At the rev-vdW-DF2 level, Mo(CO)3 adsorbed on Mo/N-terminated β-Mo2N(001) (remark: some starts fell apart, so it may be short-lived) shows a nearest surface N distance from adsorbate Mo of 2.32 Å, a shortest adsorbate-surface Mo-Mo bond length of 2.39 Å, a nearest surface Mo distance from adsorbate C of 2.15 Å, a nearest surface Mo distance from adsorbate O of 2.20 Å, an intramolecular Mo–O bond length of the adsorbed species of 2.29 Å and a r_max(C–O), adsorbate-internal bonds of 1.34 Å.